Computed values

Within r²SCAN+rVV10 with HSE06 band edges, a NaF (100)/RbYS2 (11-20) stack is found to have a valence-band edge of NaF above that of RbYS2 of -4.32 eV and a conduction-band edge of NaF above that of RbYS2 of 1.30 eV.
Within r²SCAN+rVV10 with HSE06 band edges, a Mg3Sb2 (0001)/BaAl2O4 (0001) stack is found to have a valence-band edge of Mg3Sb2 above that of BaAl2O4 of 5.03 eV and a conduction-band edge of Mg3Sb2 above that of BaAl2O4 of -0.0901 eV.
Within r²SCAN+rVV10 with HSE06 band edges, a SrWO4 (112)/LaNbO4 (22-1) stack, lattice match 2 is found to have a valence-band edge of SrWO4 above that of LaNbO4 of -0.705 eV and a conduction-band edge of SrWO4 above that of LaNbO4 of -0.0168 eV.
Within r²SCAN+rVV10 with HSE06 band edges, a GaP (110)/Cu2SnS3 (010) stack is found to have a valence-band edge of GaP above that of Cu2SnS3 of -0.500 eV and a conduction-band edge of GaP above that of Cu2SnS3 of 1.11 eV.
Within r²SCAN+rVV10 with HSE06 band edges, Pnma SrSnO3(001) on Cmc21 Sr2Nb2O7(010) is found to have a valence-band edge of SrSnO3 above that of Sr2Nb2O7 of 0.0526 eV and a conduction-band edge of SrSnO3 above that of Sr2Nb2O7 of -0.426 eV.
a WS2 (0001)/rhombohedral Al2O3 (0001) stack, lattice match 2 was studied in r²SCAN+rVV10 with HSE06 band edges, where its valence-band edge of WS2 above that of Al2O3 equals 1.68 eV and its conduction-band edge of WS2 above that of Al2O3 equals -5.01 eV.
Within r²SCAN+rVV10 with HSE06 band edges, a PrSF (001)/LaSF (001) stack (remark: 4f levels left out) is found to have a valence-band edge of PrSF above that of LaSF of 0.257 eV and a conduction-band edge of PrSF above that of LaSF of -0.0189 eV.
Within r²SCAN+rVV10 with HSE06 band edges, a RbLuO2 (10-14)/Ho2O2Se (0001) stack (remark: 4f levels left out) is found to have a valence-band edge of RbLuO2 above that of Ho2O2Se of -1.93 eV and a conduction-band edge of RbLuO2 above that of Ho2O2Se of 0.277 eV.
Within r²SCAN+rVV10 with HSE06 band edges, a SrN6 (001)/Zn2SnO4 (001) [spinel (100)] stack is found to have a valence-band edge of SrN6 above that of Zn2SnO4 of 0.374 eV and a conduction-band edge of SrN6 above that of Zn2SnO4 of 2.47 eV.
Within r²SCAN+rVV10 with HSE06 band edges, an Y2Si2O7 (110)/Ge (111) stack is found to have a valence-band edge of Y2Si2O7 above that of Ge of -3.98 eV and a conduction-band edge of Y2Si2O7 above that of Ge of 1.96 eV.
Within r²SCAN+rVV10 with HSE06 band edges, a CuAlS2 (110)/Si (110) stack, lattice match 2 is found to have a valence-band edge of CuAlS2 above that of Si of -1.24 eV and a conduction-band edge of CuAlS2 above that of Si of 0.783 eV.
Within r²SCAN+rVV10 with HSE06 band edges, a BaO (100)/FeAs2 (010) stack, lattice match 2 is found to have a valence-band edge of BaO above that of FeAs2 of 0.183 eV and a conduction-band edge of BaO above that of FeAs2 of 2.09 eV.
a NaYS2 (10-14)/Cu2ZnSnS4 (001) stack was studied in r²SCAN+rVV10 with HSE06 band edges, where its valence-band edge of NaYS2 above that of Cu2ZnSnS4 equals -1.06 eV and its conduction-band edge of NaYS2 above that of Cu2ZnSnS4 equals 0.788 eV.
Within r²SCAN+rVV10 with HSE06 band edges, P63mc CdS(11-20) on Pmc21 ScAlN2(110) [wurtzite (10-10)] is found to have a valence-band edge of CdS above that of ScAlN2 of -0.0375 eV and a conduction-band edge of CdS above that of ScAlN2 of -2.06 eV.
Within r²SCAN+rVV10 with HSE06 band edges, a rhombohedral Al2O3 (11-23)/RbO (013) stack, lattice match 3 is found to have a valence-band edge of Al2O3 above that of RbO of -3.04 eV and a conduction-band edge of Al2O3 above that of RbO of 1.66 eV.
Within r²SCAN+rVV10 with HSE06 band edges, an AlPO4 (0001)/Nb2O5 (100) stack, lattice match 2 is found to have a valence-band edge of AlPO4 above that of Nb2O5 of -0.425 eV and a conduction-band edge of AlPO4 above that of Nb2O5 of 3.31 eV.
a LiO (0001)/ilmenite-type CaSnO3 (0001) stack was studied in r²SCAN+rVV10 with HSE06 band edges, where its valence-band edge of LiO above that of CaSnO3 equals 1.14 eV and its conduction-band edge of LiO above that of CaSnO3 equals 0.699 eV.
a MgO (100)/MgF2 (100) stack was studied in r²SCAN+rVV10 with HSE06 band edges, where its valence-band edge of MgO above that of MgF2 equals 4.53 eV and its conduction-band edge of MgO above that of MgF2 equals 1.59 eV.
Fm-3m RbI(110) on Pm-3m Sr3BiN(110), fit 2 was studied in r²SCAN+rVV10 with HSE06 band edges, where its valence-band edge of RbI above that of Sr3BiN equals -4.49 eV and its conduction-band edge of RbI above that of Sr3BiN equals -0.608 eV.
Within r²SCAN+rVV10 with HSE06 band edges, P3221 SiO2(10-10) on Pnma SnSe(100) is found to have a valence-band edge of SiO2 above that of SnSe of -3.80 eV and a conduction-band edge of SiO2 above that of SnSe of 3.08 eV.
a NaCl (100)/SrTiO3 (100) stack was studied in r²SCAN+rVV10 with HSE06 band edges, where its valence-band edge of NaCl above that of SrTiO3 equals -0.109 eV and its conduction-band edge of NaCl above that of SrTiO3 equals 3.24 eV.
a Sb2Te3 (0001)/ZnSiN2 (010) stack was studied in r²SCAN+rVV10 with HSE06 band edges, where its valence-band edge of Sb2Te3 above that of ZnSiN2 equals 1.73 eV and its conduction-band edge of Sb2Te3 above that of ZnSiN2 equals -2.94 eV.
a BaF2 (111)/TmOI (001) stack was studied in r²SCAN+rVV10 with HSE06 band edges (remark: 4f levels left out), where its valence-band edge of BaF2 above that of TmOI equals -2.30 eV and its conduction-band edge of BaF2 above that of TmOI equals 2.52 eV.
a BeSe (100)/hexagonal GaN (10-10) stack, lattice match 2 was studied in r²SCAN+rVV10 with HSE06 band edges, where its valence-band edge of BeSe above that of GaN equals 0.731 eV and its conduction-band edge of BeSe above that of GaN equals 0.867 eV.